DFT results

## PtHfS4 (P-3m1)
r2SCAN+D3(BJ) results
cell volume per atom: 20.6 Å3/atom

## Na2YBiO4 (P2/m), at 7.5 GPa
rev-vdW-DF2 results
cell volume per atom: 13.3 Å3/atom

## Be7CdS5Se3 (P3m1), (0001) biaxial strain, ε = +1.5%
GGA-PBEsol results
cell volume per atom: 16.7 Å3/atom

## GaMgLiO3 (Imm2)
GGA-PBEsol results
cell volume per atom: 8.9 Å3/atom

## Co3FeCa2Si2P2 (C2), (001) biaxial strain, ε = -2.4%
HSE results
cell volume per atom: 13.5 Å3/atom

## WLuSr2O6 (C2/m)
r²SCAN results
cell volume per atom: 13.6 Å3/atom

## InPdRuMg (F-43m)
HISS+SOC results
cell volume per atom: 15.8 Å3/atom

## CuAu2Mo (P4mm)
r²SCAN results
cell volume per atom: 15.5 Å3/atom

## CrB-type scandium monosilicide (Cmcm), P = 5 GPa
GGA-PBEsol results
cell volume per atom: 16.9 Å3/atom

## Al2CuIr (Cmme)
vdW-DF3-opt1 results
cell volume per atom: 13.3 Å3/atom

## NiV5 (Cmmm), P = 6 GPa
HSE results
cell volume per atom: 12.2 Å3/atom

## ZnAgRbSe2 (Cmme)
DFT-LDA results
cell volume per atom: 25.7 Å3/atom